At the DFT (PBE) level, Ni3Gd5 (P63/mcm) shows a net magnetic moment μ of 0.00 μB per atom. According to r2SCAN meta-GGA, NiZn3S4 (Pm-3m) has a bulk modulus K of 101 GPa.